{"formula": "wurtzite GaN", "sg": "No. 186", "case": "nitrogen self-interstitial adjacent to a manganese dopant on a gallium site (Nᵢ–Mn_Ga), charge +1, spin 2, about Cs symmetry, nucleus: N with 1 N at 1.27 Å, 1 Mn at 1.83 Å and 1 Ga at 1.89 Å, part of the defect, 1.83 Å from the atom with the most spin", "xc": "PBEsol on HSE06 geometries", "remark": "a state with opposed spins is lower; not HSE06's ground state", "isotropic ¹⁴N hyperfine coupling a [MHz]": 2.38, "axial ¹⁴N hyperfine coupling b (A∥ = a + 2b) [MHz]": 4.33, "quadrupole coupling eQVzz/h of ¹⁴N [MHz]": -1.55, "net spin on the atom (in its Voronoi cell) [electrons]": 0.319}
{"formula": "wurtzite AlN", "case": "zinc dopant on an aluminum site adjacent to a hafnium dopant on an aluminum site (Zn_Al–Hf_Al), charge +1, spin 1/2, about Cs symmetry, nucleus: N with 4 Al at 1.89 to 1.90 Å, 2.92 Å from the atom with the most spin", "xc": "HSE06", "isotropic ¹⁴N hyperfine coupling a [MHz]": 2.64, "axial ¹⁴N hyperfine coupling b (A∥ = a + 2b) [MHz]": 2.74, "quadrupole coupling eQVzz/h of ¹⁴N [MHz]": 0.34, "field-gradient asymmetry η": 0.08, "net spin on the atom (in its Voronoi cell) [electrons]": 0.048, "net s spin on the atom (in its PAW sphere) [electrons]": 0.002}
{"formula": "h-BN", "sg": "P63/mmc", "case": "Si on B's site next to Si on B's site, at the measured lattice, charge +1, spin 1/2, about C1 symmetry, nucleus: N with 3 B at 1.45 Å, 3.07 Å from the atom with the most spin", "xc": "DD-PBE0 on HSE06 geometries", "isotropic ¹⁴N hyperfine coupling a [MHz]": 12.9, "axial ¹⁴N hyperfine coupling b (A∥ = a + 2b) [MHz]": 3.12, "quadrupole coupling eQVzz/h of ¹⁴N [MHz]": -0.05, "net spin on the atom (in its Voronoi cell) [electrons]": 0.070}